Computed values

compound  theory  remark  E$_{th}$ (thermochemical, 0 K) [eV]
the gas-phase dissociative electron attachment e⁻ + Mo(NtBu)Me2 → Mo(NtBu)Me + CH3⁻  r²SCAN-D4//ωB97X-D3(BJ)  not checked against measurements  2.62